Calculated properties

HSE06 (relaxed in HSE06) + transition-state theory with r²SCAN prefactors run on oxygen vacancy in amorphous In–Ga–Zn–O (In:Ga:Zn = 2:1:1), 171-atom supercell, sample 2 (remark: a learned potential made the glass; not checked against measurements; corrected for the glass's own relaxation) finished: common logarithm of the defect's diffusion coefficient in cm² s⁻¹, charge state +2, 100 °C = -17.1, common logarithm of the defect's diffusion coefficient in cm² s⁻¹, charge state +2, 200 °C = -13.5
r²SCAN + transition-state theory run on O vacancy in amorphous In–Ga–O with a cation ratio In:Ga of 3:1, 180-atom supercell, sample 3 (remark: a learned potential made the glass; not checked against measurements) finished: log10 of the effective defect diffusivity in cm²/s at 100 °C, Fermi level at the conduction band minimum, including trapping at charge 0 = -18.7